First-principles data

* PdPtMo (Imm2): r²SCAN-L (remark: doubtful: it includes the strain energy of another functional's geometry) heat of formation -0.22 eV per atom
* PbGe3 (I-42d): r2SCAN heat of formation 0.14 eV per atom
* Ca6HfSe5S3 (Fmm2): HSE06 heat of formation -2.11 eV per atom
* In4P3As (R3m): PBEsol heat of formation -0.20 eV per atom
* GaAl5Te6 (Cm): r²SCAN+rVV10 heat of formation -0.44 eV per atom
* Al2Ga2Mg (I4/mmm): rMS-RPBEl (remark: doubtful: it includes the strain energy of another functional's geometry) heat of formation -0.03 eV per atom
* WSi2O6 (C2/c): PBEsol heat of formation -2.44 eV per atom
* Ru3Ni5 (Amm2): PBEsol heat of formation 0.12 eV per atom
* InCdSbSe (R3m): PBEsol heat of formation -0.29 eV per atom
* TiZrAg2Y2S8 (C2/m): SCAN heat of formation -1.61 eV per atom
* wurtzite CdO (P63mc): PBEsol heat of formation -1.02 eV per atom [experiment: CdO (fcc, Fm-3m): formation enthalpy -258.2 kJ/mol (298 K)]
* Ni3RhSe8 (P-3m1): SOGGA11 (remark: doubtful: it includes the strain energy of another functional's geometry) heat of formation -0.20 eV per atom
* monoclinic Cu2SiS3 (Cc): PBEsol+D3(BJ) (remark: doubtful: it includes the strain energy of another functional's geometry) heat of formation -0.53 eV per atom
* ZnNa2PH (P21/m): PBEsol heat of formation -0.32 eV per atom
* Sn3NiIr7Ge (Cm): r2SCAN heat of formation -0.01 eV per atom
* HgLiK2F6 (Fm-3m): PBEsol heat of formation -2.17 eV per atom